First-principles data

1. CaY–amorphous HfO2 interface: DFT-r2SCAN (remark: a learned potential made the glass; this method failed a lab check: effective work function on HfO₂) effective workfunction Φ_eff 3.27 eV
2. film of RbI(100) [Fm-3m] on Ba2TiO4(10-1) [P21/c]: r2SCAN+rVV10 W_sep 0.388 J/m², closest atomic contact across the interface 2.68 Å, interfacial dipole 0.0643 eV
3. film of CaSe(100) [Fm-3m] on CaAgP(10-10) [P-62m]: r2SCAN+rVV10 W_sep 0.930 J/m², closest atomic contact across the interface 2.78 Å, interfacial dipole -0.878 eV
4. film of CoPt(001) [P4/mmm] on MgO(100) [Fm-3m]: r2SCAN+rVV10 closest atomic contact across the interface 2.52 Å, interfacial dipole 1.43 eV